{"compound": "K2SeCl2Br4", "space_group": "#87", "method": "MACE-MPA-0+D3(BJ) (machine-learned potential)", "formation energy per atom [eV per atom]": -1.27}
{"compound": "silver lithium titanium sulfide (Ag2Li2TiS4)", "space_group": "#121", "method": "PET-OMat-S (machine-learned potential)", "remark": "without LO-TO splitting", "ω_max(Γ) [cm⁻¹]": 464}
{"compound": "nickel rhodium fluoride (NiRhF6)", "space_group": "#149", "method": "r2SCAN", "highest spin magnetic moment among all atomic sites [μ_B]": 1.795}
{"compound": "Ba2Y2Ge2O", "space_group": "I4/mmm", "method": "MACE-MPA-0+D3(BJ) (machine-learned potential)", "incompressibility [GPa]": 46}
{"compound": "In2Al4As5P", "space_group": "#156", "system": "on the lattice of Ga2Al4As5P", "method": "GW (G0W0@HSE06)", "computed band gap [eV]": 1.84}
{"compound": "calcium vanadium selenide (CaV2Se4)", "space_group": "#62", "method": "PBEsol", "degree of spin polarisation around EF [%]": 96.76}
{"compound": "Zr5Zn4Al", "space_group": "P4/mmm", "method": "r2SCAN", "DOS near EF (about ±0.2 eV) [states/eV per atom]": 0.528}
{"compound": "CrPt intermetallic", "space_group": "#123", "method": "PET-OMat-S (machine-learned potential)", "formation energy per atom [eV per atom]": -0.16}
{"compound": "TiTcNiAl", "space_group": "F-43m", "system": "on the lattice of TiTcPtAl", "method": "r2SCAN", "magnetic moment [μB per atom]": 0.00}
{"compound": "Rb3NaAg2Bi2 intermetallic", "space_group": "#6", "method": "optB88-vdW", "remark": "doubtful", "harmonic mean of the directional hole effective masses [mₑ]": 1.823}
{"compound": "Cd2Sn2SiO8", "space_group": "#12", "system": "at 2.5 GPa", "method": "PBEsol", "volume per atom [Å3/atom]": 12.6}
{"compound": "V7Ni", "space_group": "I4/mmm", "method": "HSE06", "computed band gap [eV]": 0.00}
{"compound": "HfTiVTe6", "space_group": "P3m1", "system": "-1.6% biaxial strain in the (0001) plane", "method": "HSE06+D3(BJ)", "computed band gap [eV]": 0.00}
{"compound": "nickel silver copper oxide (NiAg2CuO4)", "space_group": "#10", "system": "-1% biaxial strain in the (001) plane", "method": "PBEsol", "remark": "doubtful", "strain energy [meV atom⁻¹]": 1.959, "average in-plane stress (tensile positive) [GPa]": -2.442}
{"compound": "tin zinc selenide (SnZnSe2)", "system": "nanosheet, +2.4% biaxial strain in its plane", "method": "GLLB-SC", "computed band gap [eV]": 1.97}
{"compound": "AgGaGeSe4", "space_group": "#82", "method": "r2SCAN", "remark": "without LO-TO splitting", "ω_max(Γ) [cm⁻¹]": 275}
{"compound": "Y3NbO7", "space_group": "Cmcm", "method": "PBEsol", "computed band gap [eV]": 2.89}
{"compound": "Mn4Ru3Al intermetallic", "space_group": "#71", "method": "MVS", "magnetic moment [μB per atom]": 1.63}
{"compound": "gallium bismuth antimonide (Ga4Bi3Sb)", "space_group": "#107", "system": "on the lattice of In4Bi3Sb", "method": "HSE06", "remark": "doubtful", "DOS near EF (about ±0.2 eV) [states/eV per atom]": 0.332}
{"compound": "barium tin hafnium oxide (BaSnHf2O6)", "space_group": "#225", "method": "MS1", "formation energy per atom [eV per atom]": -2.99}
{"compound": "magnesium tin cadmium sulfide (Mg2SnCdS4)", "space_group": "#12", "system": "on the lattice of Mg2SnCdSe4", "method": "HSE06", "computed minimum direct energy gap [eV]": 2.472}
{"compound": "zirconium germanide (ZrGe2)", "space_group": "#191", "method": "PET-OMAD-S (machine-learned potential)", "formation energy per atom [eV per atom]": -0.20}
{"compound": "ordered Cr3Sn0.5Si0.5", "space_group": "#147", "method": "PET-OMat-S (machine-learned potential)", "polycrystalline shear wave velocity [km/s]": 3.776, "elastic Debye temperature θD [K]": 537.5}
{"compound": "Ga5Al3Sb6As2", "space_group": "#8", "method": "PBEsol", "harmonic mean of the directional hole effective masses [mₑ]": 0.089}
{"compound": "strontium ruthenium selenide (SrRu2Se6)", "space_group": "#162", "method": "vdW-DF-cx", "DOS near EF (about ±0.2 eV) [states/eV per atom]": 0.396}
{"compound": "KAlSiO4", "space_group": "#82", "system": "-1% biaxial strain in the (001) plane", "method": "mBEEF", "photon energy at which the absorption coefficient reaches 10 μm⁻¹ [eV]": 7.393, "reflectivity at 589 nm [%]": 4.059, "optical constant n at 589 nm": 1.505, "imaginary part of the refractive index at 589 nm": 0.000, "optical constant n at 193 nm": 1.678, "imaginary part of the refractive index at 193 nm": 0.004, "observed": "unstrained KAlSiO4 (kaliophilite): refractive index = 1.532 (at 589 nm, single tabulated index)"}
{"compound": "Tl2GeSe3", "space_group": "#2", "system": "+1.5% biaxial strain in the (001) plane", "method": "LDA", "computed band gap [eV]": 1.07, "observed": "unstrained Tl2GeSe3 (triclinic, P-1): band gap = 1.7 eV"}
{"compound": "WAg7 intermetallic", "space_group": "#139", "method": "PBEsol", "volume per atom [Å3/atom]": 16.5}
{"compound": "Ba2HgSbBi", "space_group": "#36", "system": "-0.75% biaxial strain in the (001) plane", "method": "r2SCAN", "lattice parameter a [Å]": 4.950, "lattice parameter b [Å]": 18.56, "unit-cell edge length c [Å]": 8.482, "mass density [g/cm3]": 6.872, "⟨dNN⟩ [Å]": 3.202, "minimum distance from Ba to its nearest neighbors [Å]": 3.453}
{"compound": "lithium magnesium lead sulfide (Li2MgPbS4)", "space_group": "#82", "method": "r2SCAN", "computed band gap [eV]": 1.85}
{"compound": "Mo2Ni intermetallic", "space_group": "#140", "system": "+0.8% biaxial strain in the (001) plane", "method": "EAM (force field)", "volume per atom [Å3/atom]": 14.3}
{"compound": "AgSbO2", "space_group": "#166", "method": "r2SCAN+D3(BJ)", "volume per atom [Å3/atom]": 15.2}